DFT results

| crystal | system | theory | remark | computed ΔEg on doping (host-like band edges) [eV] |
|---|---|---|---|---|
| 2H-MoTe2:As (P63/mmc, [As] = 5.4×10²⁰ cm⁻³, 2.08% of Te sites) | non-SOC calculation, bulk layered phase, ordered array of charge-neutral dopants, undoped lattice constants from r2SCAN+rVV10 | r2SCAN on r2SCAN+rVV10 geometries | the same calculation in HSE06 missed its lab check | -0.098 |